Computed values

- ordered Hf0.5Zr0.5O2 (Pc, #7), Al_{Hf}-Ta_{Hf} complex, chemically ordered alloy, most stable configuration at every charge state: DFT-r2SCAN (remark: not checked against measurements) relaxation volume (charge +1, Fermi level at the valence band top) -6.0 Å³, relaxation volume (charge +1, Fermi level at the conduction band bottom) -3.9 Å³
- alpha-Al2O3 (R-3c), La on Al's site next to interstitial O, in its lowest form at each charge: DFT-r2SCAN (remark: not checked against measurements) relaxation volume (charge +1, Fermi level at the valence band top) 27.3 Å³, relaxation volume (charge +1, Fermi level at the conduction band bottom) 35.3 Å³
- zinc-blende GaAs (F-43m), Cu on Ga's site next to N on As's site, in its lowest form at each charge: DD-r2SCAN relaxation volume (charge -1, Fermi level at the valence band top) -33.5 Å³, relaxation volume (charge -1, Fermi level at the conduction band bottom) -51.7 Å³, slope of the formation energy with tensile biaxial strain in the (001) plane (charge -1, Fermi level at the valence band top, minimum over orientations) 165 meV/%, slope of the formation energy with tensile biaxial strain in the (001) plane (charge -1, Fermi level at the valence band top, maximum over orientations) 207 meV/%, slope of the formation energy with tensile strain under uniaxial stress along [110] (charge -1, Fermi level at the valence band top, minimum over orientations) 64 meV/%, slope of the formation energy with tensile strain under uniaxial stress along [110] (charge -1, Fermi level at the valence band top, maximum over orientations) 140 meV/%
- sphalerite (ZnS), Na_{Zn}-Na_{Zn} complex, lowest-energy configuration for each charge state: DFT-HSE06 (remark: not checked against measurements) relaxation volume (charge 0) 23.1 Å³, slope of the formation energy with tensile biaxial strain in the (001) plane (charge 0, minimum over orientations) -135 meV/%, slope of the formation energy with tensile biaxial strain in the (001) plane (charge 0, maximum over orientations) 3 meV/%, slope of the formation energy with tensile strain under uniaxial stress along [110] (charge 0, minimum over orientations) -73 meV/%, slope of the formation energy with tensile strain under uniaxial stress along [110] (charge 0, maximum over orientations) 51 meV/%
- Si2N2O (Cmc21), P on Si's site next to interstitial H, in its lowest form at each charge: DFT-HSE06 (remark: not checked against measurements) relaxation volume (charge 0) -2.4 Å³, slope of the formation energy with tensile biaxial strain in the (001) plane (charge 0) 16 meV/%, slope of the formation energy with tensile strain under uniaxial stress along [100] (charge 0) -30 meV/%
- GaP, N_{P}-V_{Ga} complex, lowest-energy configuration for each charge state: DFT-HSE06 (remark: not checked against measurements) relaxation volume (charge -3, Fermi level at the valence band top) -24.5 Å³, relaxation volume (charge -3, Fermi level at the conduction band bottom) -15.0 Å³, slope of the formation energy with tensile biaxial strain in the (001) plane (charge -3, Fermi level at the valence band top) 153 meV/%, slope of the formation energy with tensile strain under uniaxial stress along [110] (charge -3, Fermi level at the valence band top, minimum over orientations) 50 meV/%, slope of the formation energy with tensile strain under uniaxial stress along [110] (charge -3, Fermi level at the valence band top, maximum over orientations) 99 meV/%
- zinc-blende BN, Be_{B}-C_{B} complex, lowest-energy configuration for each charge state: DFT-HSE06 (remark: the pair may not be bound; not checked against measurements) relaxation volume (charge -2, Fermi level at the valence band top) 6.5 Å³, relaxation volume (charge -2, Fermi level at the conduction band bottom) 5.5 Å³, slope of the formation energy with tensile biaxial strain in the (001) plane (charge -2, Fermi level at the valence band top, minimum over orientations) -297 meV/%, slope of the formation energy with tensile biaxial strain in the (001) plane (charge -2, Fermi level at the valence band top, maximum over orientations) -197 meV/%, slope of the formation energy with tensile strain under uniaxial stress along [110] (charge -2, Fermi level at the valence band top, minimum over orientations) -198 meV/%, slope of the formation energy with tensile strain under uniaxial stress along [110] (charge -2, Fermi level at the valence band top, maximum over orientations) -22 meV/%
- GaN, Li_{Ga}-H_{i} complex, lowest-energy configuration for each charge state: DFT-HSE06 (remark: not checked against measurements) relaxation volume (charge 0) 4.9 Å³, slope of the formation energy with tensile biaxial strain in the (001) plane (charge 0) -84 meV/%, slope of the formation energy with tensile strain under uniaxial stress along [100] (charge 0, minimum over orientations) -51 meV/%, slope of the formation energy with tensile strain under uniaxial stress along [100] (charge 0, maximum over orientations) -17 meV/%
- zinc-blende ZnSe (F-43m), In on Zn's site, in its lowest form at each charge: DD-r2SCAN (remark: not checked against measurements) relaxation volume (charge +1, Fermi level at the valence band top) 14.2 Å³, relaxation volume (charge +1, Fermi level at the conduction band bottom) 25.4 Å³, slope of the formation energy with tensile biaxial strain in the (001) plane (charge +1, Fermi level at the valence band top) -49 meV/%, slope of the formation energy with tensile strain under uniaxial stress along [110] (charge +1, Fermi level at the valence band top) -25 meV/%
- zircon-type HfSiO4, Al_{Si}-Si_{Hf} complex, lowest-energy configuration for each charge state: DFT-HSE06 (remark: not checked against measurements) relaxation volume (charge -1, Fermi level at the valence band top) -2.6 Å³, relaxation volume (charge -1, Fermi level at the conduction band bottom) -6.5 Å³, slope of the formation energy with tensile biaxial strain in the (001) plane (charge -1, Fermi level at the valence band top) 283 meV/%, slope of the formation energy with tensile strain under uniaxial stress along [100] (charge -1, Fermi level at the valence band top, minimum over orientations) 90 meV/%, slope of the formation energy with tensile strain under uniaxial stress along [100] (charge -1, Fermi level at the valence band top, maximum over orientations) 179 meV/%
- GaSb, Cu_{Ga} center, lowest-energy configuration for each charge state: DFT-r2SCAN (remark: not checked against measurements) relaxation volume (charge -1, Fermi level at the valence band top) -9.3 Å³, relaxation volume (charge -1, Fermi level at the conduction band bottom) -31.9 Å³, slope of the formation energy with tensile biaxial strain in the (001) plane (charge -1, Fermi level at the valence band top) 36 meV/%, slope of the formation energy with tensile strain under uniaxial stress along [110] (charge -1, Fermi level at the valence band top, minimum over orientations) -5 meV/%, slope of the formation energy with tensile strain under uniaxial stress along [110] (charge -1, Fermi level at the valence band top, maximum over orientations) 39 meV/%
- baddeleyite-type HfO2, F_{O}-Zr_{Hf} complex, lowest-energy configuration for each charge state: DFT-r2SCAN (remark: not checked against measurements) relaxation volume (charge -1, Fermi level at the valence band top) 5.9 Å³, relaxation volume (charge -1, Fermi level at the conduction band bottom) 5.0 Å³, slope of the formation energy with tensile biaxial strain in the (001) plane (charge -1, Fermi level at the valence band top) -98 meV/%, slope of the formation energy with tensile strain under uniaxial stress along [100] (charge -1, Fermi level at the valence band top) -91 meV/%
- bixbyite In2O3, Zn_{In}-F_{i} complex, lowest-energy configuration for each charge state: DD-r2SCAN (remark: not checked against measurements) relaxation volume (charge -1, Fermi level at the valence band top) 3.8 Å³, relaxation volume (charge -1, Fermi level at the conduction band bottom) -1.8 Å³
- Ge, Al_{Ge}-As_{Ge} complex, lowest-energy configuration for each charge state: DD-r2SCAN relaxation volume (charge 0) 2.9 Å³, slope of the formation energy with tensile biaxial strain in the (001) plane (charge 0) -17 meV/%, slope of the formation energy with tensile strain under uniaxial stress along [110] (charge 0, minimum over orientations) -10 meV/%, slope of the formation energy with tensile strain under uniaxial stress along [110] (charge 0, maximum over orientations) -7 meV/%
- AlN, Ga_{Al}-S_{N} complex, lowest-energy configuration for each charge state: DD-r2SCAN (remark: not checked against measurements) relaxation volume (charge +1, Fermi level at the valence band top) 13.7 Å³, relaxation volume (charge +1, Fermi level at the conduction band bottom) 20.7 Å³, slope of the formation energy with tensile biaxial strain in the (001) plane (charge +1, Fermi level at the valence band top) -171 meV/%, slope of the formation energy with tensile strain under uniaxial stress along [100] (charge +1, Fermi level at the valence band top, minimum over orientations) -65 meV/%, slope of the formation energy with tensile strain under uniaxial stress along [100] (charge +1, Fermi level at the valence band top, maximum over orientations) -59 meV/%
- diamond (C), Be_{C}-N_{C} complex, lowest-energy configuration for each charge state: DD-r2SCAN relaxation volume (charge -1, Fermi level at the valence band top) 3.0 Å³, relaxation volume (charge -1, Fermi level at the conduction band bottom) 2.1 Å³, slope of the formation energy with tensile biaxial strain in the (001) plane (charge -1, Fermi level at the valence band top) -158 meV/%, slope of the formation energy with tensile strain under uniaxial stress along [110] (charge -1, Fermi level at the valence band top, minimum over orientations) -83 meV/%, slope of the formation energy with tensile strain under uniaxial stress along [110] (charge -1, Fermi level at the valence band top, maximum over orientations) -73 meV/%
- rutile GeO2 (P42/mnm, #136), S_{O}-V_{O} complex, in the lowest-energy configuration along its migration path: DFT-HSE06 (remark: a rival form or path lies close; not checked against measurements) relaxation volume (charge 0) 8.7 Å³
- cuprite (Cu2O), Cl_{O}-N_{O} complex, lowest-energy configuration for each charge state: DD-r2SCAN (remark: not checked against measurements) relaxation volume (charge 0) 12.3 Å³, slope of the formation energy with tensile biaxial strain in the (001) plane (charge 0, minimum over orientations) -51 meV/%, slope of the formation energy with tensile biaxial strain in the (001) plane (charge 0, maximum over orientations) -11 meV/%, slope of the formation energy with tensile strain under uniaxial stress along [110] (charge 0, minimum over orientations) -21 meV/%, slope of the formation energy with tensile strain under uniaxial stress along [110] (charge 0, maximum over orientations) -3 meV/%
- InP, La_{i} center, in the lowest-energy configuration along its migration path: DFT-r2SCAN (remark: a rival form or path lies close; this method missed its lab check) relaxation volume (charge +3, Fermi level at the valence band top) 49.7 Å³, relaxation volume (charge +3, Fermi level at the conduction band bottom) 90.8 Å³
- monoclinic ZrO2 (P21/c, #14), F_{O}-Nb_{Zr} complex, lowest-energy configuration for each charge state: DFT-r2SCAN (remark: not checked against measurements) relaxation volume (charge 0) 2.0 Å³
- beta-Si3N4, B_{Si}-Mg_{Si} complex, lowest-energy configuration for each charge state: DFT-r2SCAN (remark: not checked against measurements) relaxation volume (charge -2, Fermi level at the valence band top) 3.2 Å³, relaxation volume (charge -2, Fermi level at the conduction band bottom) -1.4 Å³
- 4H-SiC, Ti_{Si}-F_{i} complex, lowest-energy configuration for each charge state: DFT-HSE06 (remark: not checked against measurements) relaxation volume (charge +1, Fermi level at the valence band top) 14.9 Å³, relaxation volume (charge +1, Fermi level at the conduction band bottom) 15.3 Å³, slope of the formation energy with tensile biaxial strain in the (001) plane (charge +1, Fermi level at the valence band top) -324 meV/%, slope of the formation energy with tensile strain under uniaxial stress along [100] (charge +1, Fermi level at the valence band top) -128 meV/%
- ReAl6 (Cmcm, #63), off-center substitutional Cl at the Re site: DFT-r2SCAN (remark: may depend on the cell's size) relaxation volume (224-site supercell) 12.4 Å³, distance from the defect atom to the nearest Al atom 2.35 Å, displacement of the Cl defect atom from the center of its site 1.27 Å
- ZrSi2 (Cmcm, #63), diffusion of interstitial S, resting state: S_Si + kicked-out Si, values at the highest TS for 3D diffusion, S coordination: 2 Si + 4 Zr, off-lattice host Si: DFT-r2SCAN (remark: rough, from a coarse k-mesh) relaxation volume 25.3 Å³
- tetragonal rutile SnO2, Zn_{Sn}-V_{O} complex, lowest-energy configuration for each charge state: DFT-r2SCAN (remark: not checked against measurements) relaxation volume (charge 0) 0.4 Å³, slope of the formation energy with tensile biaxial strain in the (001) plane (charge 0) -10 meV/%, slope of the formation energy with tensile strain under uniaxial stress along [100] (charge 0) -2 meV/%
- TaSi2 (P6222), interstitial B, most stable site, B next to 4 Si and 4 Ta: DFT-r2SCAN (remark: rough, from a coarse k-mesh) relaxation volume 5.8 Å³
- TaN (P-62m, #189), B_{i} center, most stable, B replaces an N atom and kicks it out, 1 N around B, host N displaced off lattice sites: DFT-r2SCAN (remark: rough, from a coarse k-mesh) relaxation volume 9.4 Å³
- Ta2N (P-31m, #162), B bound to the Ta vacancy, B coordination: 5 Ta + 2 N: DFT-r2SCAN (remark: rough, from a coarse k-mesh) relaxation volume 0.9 Å³
- AlAs, Mn_{Al} center, lowest-energy configuration for each charge state: DFT-HSE06 (remark: not checked against measurements) relaxation volume (charge -1, Fermi level at the valence band top) 5.8 Å³, relaxation volume (charge -1, Fermi level at the conduction band bottom) 9.2 Å³, slope of the formation energy with tensile biaxial strain in the (001) plane (charge -1, Fermi level at the valence band top) -29 meV/%, slope of the formation energy with tensile strain under uniaxial stress along [110] (charge -1, Fermi level at the valence band top) -14 meV/%
- β-Ga2O3 (C2/m), Ca on Ga's site next to Zn on Ga's site, in its lowest form at each charge: DFT-HSE06 (remark: the pair may not be bound; not checked against measurements) relaxation volume (charge -2, Fermi level at the valence band top) 16.5 Å³, relaxation volume (charge -2, Fermi level at the conduction band bottom) 1.6 Å³, slope of the formation energy with tensile biaxial strain in the (001) plane (charge -2, Fermi level at the valence band top) -274 meV/%, slope of the formation energy with tensile strain under uniaxial stress along [100] (charge -2, Fermi level at the valence band top) -59 meV/%
- WN (Pm-3m), Br migration by the interstitial mechanism, at rest Br takes a site of N and pushes that atom out, at the highest saddle for diffusion in three dimensions, Br next to 5 N and 2 W: DFT-r2SCAN (remark: rough, from a coarse k-mesh) relaxation volume 12.2 Å³
- Ag (Fm-3m), Al on Ag's site next to a vacancy of Ag, in the lowest form on its migration path: RPBE (remark: a rival form or path lies close; the same calculation in PBEsol missed its lab check) relaxation volume -8.5 Å³